* HfO2 [Pca21], Sc on Hf's site next to Si on Hf's site, charge 0, spin 1/2, about C1 symmetry, nucleus: Sc with 7 O at 2.03 to 2.57 Å, part of the defect, 2.57 Å from the atom with the most spin: PBEsol on HSE06 geometries (remark: a lower, rearranged state exists; the electron may be partly the host's own) site spin magnetisation (Voronoi-cell integration) -0.002 electrons